formula	space group	system	method	result
Tl2Sb3Te6	C2/m	-	r2SCAN+rVV10	volumetric mass density 6.90 g/cc; formation energy ΔEcp relative to the most competing phases 38 meV per atom; cohesive energy Ec 2.72 eV per atom; density of states at the Fermi level 0.54 per eV per atom
V3TiO9	No. 12	-	r2SCAN+U	average volume per atom 11.9 A^3/atom
scandium disilicate	No. 11	temperature: 300, grain: 20, mass of: Sc, mass: 88.9	Boltzmann equation in r2SCAN, with Sc's mass set to 88.9	relative coherence contribution to the lattice thermal conductivity at 300 K (BTE, r2SCAN, one element's mass changed) 13.12 %; four-phonon contribution to the total scattering rate of heat-carrying phonons at 300 K with one element's mass modified (BTE, r2SCAN) 7.1 %; κ-weighted median phonon MFP at 300 K with mass substitution on one element (Boltzmann transport, r2SCAN meta-GGA) 29.7 nm; κL along a at 300 K (BTE, r2SCAN, one element's mass modified) 4.26 W/m·K; κl,b (300 K, BTE, r2SCAN, mass substitution on one element) 4.08 W/m·K; r²SCAN Boltzmann transport lattice thermal conductivity κ_lat along c at 300 K with an artificial mass for one element 3.83 W/m·K
In2Hg4O7	No. 194	-	r2SCAN	magnetic moment 0.00 μ_B/atom